First-principles data

We ran PET-OMAD-S (machine-learned potential) on InGaAlN3 (Cm) (+3.38% shear, axes [001] and [010]) and found that its strain energy is 3.869 meV/atom and its tangential stress is 2.956 GPa.
When HgZnSeTe (R3m) (-1% uniaxial strain along [11-20]) is calculated with PET-OMAD-S+D3(BJ) (machine-learned potential), the strain energy is 0.446 meV/atom and the applied uniaxial stress (σ > 0 for tension) is -0.511 GPa.
When argutite (GeO2) (ε_biax = +3% in the (001) plane, all other strains zero) is calculated with PET-OMAD-S (machine-learned potential), the strain energy is 21.15 meV/atom and the average in-plane stress (tensile positive) is 10.68 GPa.
We ran GGA-PBE on Al6P5N (P31m) ((0001) biaxial strain, ε = +1.2%) and found that its strain energy is 3.446 meV/atom and its average in-plane stress (tensile positive) is 2.369 GPa.
We ran PET-OMat-S (machine-learned potential) on TiTaCo6 (P4/mmm) (+2% uniaxial strain along [100]) and found that its strain energy is 2.360 meV/atom and its applied uniaxial stress (σ > 0 for tension) is 3.232 GPa.
When an ultrathin sheet of Hf2TiS6 (strained -0.5% along both in-plane axes) is calculated with PET-MAD-S 1.6 (machine-learned potential), the strain energy is 0.505 meV/atom and the mean normal membrane stress (tension positive) is -0.445 N/m.
We ran rigid-ion Morse (force field) on SnSi2O6 (C2) (+2% uniaxial strain along [001], other dimensions held) and found that its strain energy is 1.036 meV/atom and its applied uniaxial stress (σ > 0 for tension) is 1.131 GPa.
We ran GGA-PBE on RbCuTe (P4/nmm) ((001) biaxial strain, ε = -0.5%) and found that its strain energy is 0.225 meV/atom and its average in-plane stress (tensile positive) is -0.209 GPa.
When ScAlN2 (R-3m) ((0001) biaxial strain, ε = -1%) is calculated with CHGNet 0.3.0+D3(BJ) (machine-learned potential), the strain energy is 3.006 meV/atom and the average in-plane stress (tensile positive) is -5.529 GPa.
We ran GGA-PBE on Nb3VC2 (P3m1) (+2.4% shear, axes [0001] and [11-20]) and found that its strain energy is 0.313 meV/atom and its tangential stress is 0.851 GPa.
We ran GGA-PBEsol on RbH8InN4 (P4/n) (-1.5% biaxial strain in the (001) plane) and found that its strain energy is 0.504 meV/atom and its average in-plane stress (tensile positive) is -0.325 GPa.
When InGaAlP3 (P3m1) ((0001) biaxial strain, ε = +2%) is calculated with GGA-PBEsol, the strain energy is 8.645 meV/atom and the average in-plane stress (tensile positive) is 3.127 GPa.
When Fe3CoPt4Ni4 (Pmm2) (+1% uniaxial strain parallel to [100]) is calculated with EAM (force field), the strain energy is 0.316 meV/atom and the applied uniaxial stress (σ > 0 for tension) is 0.882 GPa.
We ran GGA-PBE on TlInP2 (R3m) (-2% biaxial strain in the (11-20) plane) and found that its strain energy is 7.399 meV/atom and its average in-plane stress (tensile positive) is -2.199 GPa.
When SiGe3 (P-4m2) (-2% biaxial strain in the (001) plane) is calculated with PET-MAD-S 1.6 (machine-learned potential), the strain energy is 6.561 meV/atom and the average in-plane stress (tensile positive) is -2.481 GPa.
When In3Ga2AlN6 (P3m1) (+4.5% shear, axes [11-20] and [1-100]) is calculated with PET-OMat-S (machine-learned potential), the strain energy is 6.493 meV/atom and the tangential stress is 3.336 GPa.
We ran MACE-MPA-0 (machine-learned potential) on α-Si3N4 ((0001) biaxial strain, ε = +2%) and found that its strain energy is 12.52 meV/atom and its average in-plane stress (tensile positive) is 9.252 GPa.
We ran DFT-LDA on SiGe (P3m1) (+0.5% uniaxial strain along [1-100]) and found that its strain energy is 0.211 meV/atom and its applied uniaxial stress (σ > 0 for tension) is 0.755 GPa.
When InGaPAs (Cm) ((001) biaxial strain, ε = -0.75%) is calculated with GGA-PBE, the strain energy is 1.039 meV/atom and the average in-plane stress (tensile positive) is -0.837 GPa.
We ran MACE-MPA-0 (machine-learned potential) on NiCu (I4_1/amd) ((001) biaxial strain, ε = +0.75%) and found that its strain energy is 0.571 meV/atom and its average in-plane stress (tensile positive) is 1.051 GPa.
When In5Al2P2As5 (R3m) (+2% uniaxial strain parallel to [0001]) is calculated with MACE-MPA-0 (machine-learned potential), the strain energy is 3.072 meV/atom and the applied uniaxial stress (σ > 0 for tension) is 1.828 GPa.
We ran GGA-PBEsol on WMo2Si6 (C222) ((010) biaxial strain, ε = -1%) and found that its strain energy is 4.563 meV/atom and its average in-plane stress (tensile positive) is -5.464 GPa.
We ran PET-MAD-S 1.6 (machine-learned potential) on Ba2TiSnO6 (P4/mmm) ((110) biaxial strain, ε = -3%) and found that its strain energy is 28.63 meV/atom and its average in-plane stress (tensile positive) is -12.00 GPa.
We ran GGA-PBE on an ultrathin sheet of ScSbSeTe2 (strained +2.4% along both in-plane axes) and found that its strain energy is 7.872 meV/atom and its mean normal membrane stress (tension positive) is 1.721 N/m.